Computed values

r²SCAN predicts that GeSi3 (space group P-4m2) (at 300 K) has a phononic part of the thermal conductivity for heat flow along the crystallographic a axis of 92 W/mK, a lattice thermal conductivity along the b axis of 92 W/mK and a lattice part of the thermal conductivity along c of 70 W/mK. Experiment gives Si0.75Ge0.25 (alloy, amorphous) a thermal conductivity of 0.76 W/(m K) (298 K, sputtered film, out-of-plane). r2SCAN+rVV10 predicts that YPS4 (space group P-1) (at 600 K) has a phononic part of the thermal conductivity for heat flow along the crystallographic a axis of 1.7 W/mK, a lattice thermal conductivity along the b axis of 1.3 W/mK and a lattice part of the thermal conductivity along c of 0.47 W/mK.